Crystal & Symmetry & System & Method & Remark & Result \\
\hline
CHNH adsorbed on Si-terminated MnP-type RhSi(011) (axes b < a < c) & - & - & optB88-vdW//rev-vdW-DF2 & the same calculation in rev-vdW-DF2 missed its lab check & formation energy (against CH4(g), NH3(g) and H2(g)) 1.26 eV \\
anatase TiO2 with 1 Zn for Ti and 2 Sb for Ti in 8 formula units & - & lowest arrangement found, stress-free, space group P2 & HSE06 on r2SCAN+rVV10 geometries & not checked against measurements & calculated band gap 3.83 eV \\
amorphous InGaZnO4 generated with a cooling rate of 270 K/ps & - & O atom (bonded to 3 In; 3.15 Å from the defect) at an O vacancy (charge 0; the missing O was bonded to 2 In and 1 Ga; nearest metals Ga at 1.1 Å, In at 2.0 Å, In at 3.0 Å, Zn at 3.2 Å and In at 3.6 Å) & HSE06 on r2SCAN geometries & such values missed their lab check; a learned potential made the glass; includes a lasting rearrangement of the glass & quadrupole coupling C_Q of ¹⁷O 6.13 MHz \\
diamond cubic silicon & - & N substitutional (N_Si), charge state +1, free-carrier scattering neglected & r2SCAN + T-matrix and Boltzmann transport & this method missed its lab check on dopants that give free carriers & lattice thermal conductivity at 300 K (1e17 defects/cm³) 165 W/(m K); lattice thermal conductivity at 300 K (1e18 defects/cm³) 164 W/(m K); lattice thermal conductivity at 300 K (1e19 defects/cm³) 157 W/(m K); lattice thermal conductivity at 300 K (1e20 defects/cm³) 123 W/(m K); lattice thermal conductivity at 300 K (1e21 defects/cm³) 71.2 W/(m K) \\
SiOCH model surface of methylated a-SiO2 (2.8 Si-CH3/nm², 1.4 OH/nm²) & - & reaction O-H* + RuCpEt(CO)2 → O-RuEt(CO)2* + CpH (RuCpEt(CO)2 = dicarbonyl(cyclopentadienyl)(ethyl)ruthenium) at a full inhibitor layer of bis(dimethylamino)dimethylsilane (bound by SiMe2(NMe2)2 + H* → SiC4H12N* + C2H7N; 0.7 per nm²), 1.45 nm² periodic slab model & HSE06-D3(BJ)//r2SCAN+rVV10 & not checked against measurements; one patch of a glass that a learned potential made; the slab may have a lower form & transition-state energy (relative to the separated reactants) 1.17 eV; activation barrier (from the adsorbed state) 1.89 eV; shift of the transition-state energy by the inhibitor (inhibited less uninhibited surface, each at its best site) 0.64 eV; reaction energy (from the separated reactants to the adsorbed products) 0.85 eV; reaction energy (from the separated reactants to the separated products) 1.72 eV \\
monoclinic hafnium oxide & No. 14 & substitutional Nb on the Hf site (Nb_Hf), charge -1, spin 1, about C1 symmetry, nucleus: Nb with 7 O at 2.11 to 2.28 Å, part of the defect and with the most spin & HSE06 & transition-metal guests' couplings missed their lab check; much of the isotropic part may be the PAW potential's error; the PAW potential put a test molecule's isotropic part far off; the orbital term is left out, and may be large & isotropic ⁹³Nb hyperfine coupling a -257 MHz \\
amorphous Si3N4 with surface densities of 4.3 NH2 and 4.3 NH per nm² & - & reaction N-H* + Hf(OtBu)4 → N-Hf(OtBu)3* + tBuOH (Hf(OtBu)4 = tetrakis(tert-butoxo)hafnium) at a full inhibitor layer of acetylacetone (enol) (bound by Hacac + NH2* → C5H7O2* + NH3; 3.4 per nm²), 1.16 nm² periodic slab model & optB88-vdW//r2SCAN+rVV10 & not checked against measurements; crowded by its periodic images; from a constrained structure, not a true saddle; its edge-sharing tetrahedra may be unusually reactive; one patch of a glass that a learned potential made; other bonds change too; the slab has a lower form & activation barrier (from the adsorbed state) 8.16 eV \\
Ru(0001) with one hcp-bound O atom per four top-layer Ru atoms (2×2 periodicity) & - & C atom (bonded to 3 H and C; C-C 1.53 Å) of intact adsorbed SiMe3(NEt2), surface coverage 0.99 nm⁻² & r2SCAN on r2SCAN+rVV10 geometries & - & Bader charge of C (ground state) -0.02 e; Bader charge of C (with the core hole, counting its charge) -1.11 e; adsorbate's gain of Bader electrons with the core hole (which overstates the charge transfer) 0.36 \\
wurtzite zinc oxide & - & Si–vacancy defect pair (Si_Zn–V_Zn), lowest formation energy configuration for each q & DD-r2SCAN & not checked against measurements & relaxation volume (charge +2, Fermi level at the valence band top) 4.0 Å³; relaxation volume (charge +2, Fermi level at the conduction band bottom) 8.9 Å³; slope of the formation energy with tensile biaxial strain in the (001) plane (charge +2, Fermi level at the valence band top) -10 meV/%; slope of the formation energy with tensile strain under uniaxial stress along [100] (charge +2, Fermi level at the valence band top, minimum over orientations) -12 meV/%; slope of the formation energy with tensile strain under uniaxial stress along [100] (charge +2, Fermi level at the valence band top, maximum over orientations) 2 meV/% \\
α-quartz GeO2 & P3121 & vacancy of O, charge +1, spin 1/2, about C1 symmetry, nucleus: O with 2 Ge at 1.74 to 1.77 Å, 1.77 Å from the atom with the most spin, the lower in isotropic coupling's size of 2 such & HSE06 & this charge is never the stable one & isotropic ¹⁷O hyperfine coupling a -27.5 MHz; axial ¹⁷O hyperfine coupling b (A∥ = a + 2b) -22.2 MHz; quadrupole coupling eQVzz/h of ¹⁷O -6.79 MHz; field-gradient asymmetry η 0.87; net spin on the atom (in its Voronoi cell) 0.124 electrons; net s spin on the atom (in its PAW sphere) 0.004 electrons \\
hydroxylated ZrO2(-111) in the monoclinic phase, with 4.5 bridging OH/nm² & - & MoO2Br2 adsorbed, 1.33 nm² periodic slab model & r2SCAN+rVV10 & not checked against measurements; includes a rearrangement of the surface; the adsorbed molecule has a nearly broken bond & molecular adsorption energy (negative if bound) -2.69 eV \\
free-standing defect-free H-phase MoS2 monolayer with one Pd adatom, at 4% biaxial tensile strain & - & adsorption site, 81-atom periodic sheet & HSE06+rVV10 on r2SCAN+rVV10 geometries & - & highest filled level relative to the vacuum (on the atom's side) -5.97 eV; lowest empty level relative to the vacuum (on the atom's side) -4.79 eV \\
isolated neutral He–Br diatomic system & - & lowest electronic state found, head-on collision, vs. center-of-mass energy & scalar-relativistic MP2 & not checked against measurements & distance of closest approach (at 1000 eV) 0.237 Å; distance of closest approach (at 3000 eV) 0.1356 Å \\
Mo(HBr)(NH)Br3 adsorbed on the Mo/N-terminated (001) surface of β-Mo2N & - & - & rev-vdW-DF2 & - & shortest bond from adsorbate Mo to surface Mo 2.85 Å; shortest bond from adsorbate Br to surface Mo 2.61 Å; shortest bond from adsorbate N to surface Mo 2.00 Å; longest Mo-Br bond length within the adsorbate 2.83 Å; Br-H bond length within the adsorbate 1.45 Å; Mo-N bond length within the adsorbate 1.88 Å \\
non-crystalline In–Ga–Zn oxide with [In]:[Ga]:[Zn] = 1:1:4 & - & O atom (bonded to 1 In and 3 Zn; 3.54 Å from the defect) at interstitial H (charge -1; as a hydroxyl; nearest metals Zn at 2.4 Å, Zn at 2.6 Å, Zn at 2.6 Å, Ga at 2.7 Å and In at 2.7 Å) & LAK on r2SCAN geometries & such values missed their lab check; a learned potential made the glass; the structure isn't a minimum in HSE06; it may ionize in a larger cell; metals trap two of the electrons, and in HSE06 such forms are almost never as stable as charge +1 & quadrupole coupling C_Q of ¹⁷O -2.52 MHz \\
gas-phase dissociation VO(OiPr)2 → V(OiPr)2 + O & - & - & ωB97M-V//ωB97X-D3(BJ) & not checked against measurements & bond dissociation energy at 0 K 5.79 eV \\
cubic CRu3Sc & No. 221 & (001) surface orientation, [100] transport direction, no grain boundaries, purely diffuse surface scattering & r2SCAN + a Boltzmann size-effect model & not checked against measurements; its bulk resistivity comes from a calculation that missed its lab check & square-wire resistivity at 295 K (5 nm wide) 47.6 μΩ cm; square-wire resistivity at 295 K (10 nm wide) 30.0 μΩ cm; square-wire resistivity at 295 K (20 nm wide) 21.2 μΩ cm \\
clean molybdenum (110) surface & - & ordered monolayer of the amine C4H11N (R-NH2 → RNH2*, R = butyl), areal density 4.77 nm⁻², 1-molecule supercell & BEEF-vdW on rev-vdW-DF2 geometries & not checked against measurements & reaction energy per molecule (from the uncoated surface and the gas, negative if favourable) -0.92 eV; work function of the uncoated surface 4.79 eV \\
bare Cu(100) & - & ordered monolayer of the thiol C2H6S (R-SH → RS* + ½ H2, R = ethyl), 3.94 molecules per nm², 1 per cell & r2SCAN+rVV10 on rev-vdW-DF2 geometries & not checked against measurements; without the metal adatoms that real thiolates bind & reaction energy per molecule (from the uncoated surface and the gas, negative if favourable) -1.86 eV \\
cubic diamond (carbon) & - & Ca substitutional (Ca_C), defect charge -1, spin magnetic moment 1 μB & r2SCAN + T-matrix & not checked against measurements; leaves out scattering by the defect's spin or reorientation & resonant phonon-scattering frequency 3.8 THz \\
Σ11 (441)/(-2-25)[1-10] asymmetric tilt grain boundary in fcc Ir & - & - & r2SCAN + Landauer transport & this method missed its lab check; may not be converged & specific resistance 0.589 fΩ m²; mean electron reflection probability (incident from the (441) grain) 53.9 %; mean electron reflection probability (incident from the (-2-25) grain) 54.5 %; Landauer conductance per area 0.9212 ×10¹⁵ S/m² \\
calcium-doped tetragonal ZrO2 (space group P42/nmc) with Ca on 3.12% of its cation sites and compensating vacancies on 1.56% of its O sites & - & εxx = εyy = +3% referred to the polar phase's (111) plane, this phase's own lowest-energy orientation, one SQS realization, Zr31CaO63 & PBEsol & the same calculation in r2SCAN+rVV10 missed its lab check; the tetragonal cell is distorted, and is tetragonal only on average; linear only in small fields & mean static permittivity (at fixed strain) 39.0; static permittivity normal to the film (at fixed strain, with its fourfold axis at about 55° to the film's normal) 29.9; lowest principal static permittivity (at fixed strain) 22.3; middle principal static permittivity (at fixed strain) 35.4; highest principal static permittivity (at fixed strain) 59.4 \\
Al & Fm-3m & cleavage through a sheet of Au on Al sites in the (111) plane, 3.63 Au per nm² or 1 per 4 primitive cells of the plane, neutral cell, cut between atomic planes 2.30 Å apart & r2SCAN & not checked against measurements & relaxed work of separation (both faces together) 1.729 J/m² \\
cubic tantalum & No. 229 & freestanding 1.17 nm (110) film, slab of 5 atomic layers, ordered O adlayer (6.5 atoms/nm²) on the top surface, 300 K, transport along [001] & PBEsol on rescaled r2SCAN geometries & not checked against measurements & ballistic conductance per width (Fermi level shifted by -0.2 eV) 20.6 G₀/nm; ballistic conductance per width (Fermi level shifted by -0.1 eV) 21.0 G₀/nm; ballistic conductance per width (Fermi level shifted by +0.1 eV) 20.4 G₀/nm; ballistic conductance per width (Fermi level shifted by +0.2 eV) 19.0 G₀/nm \\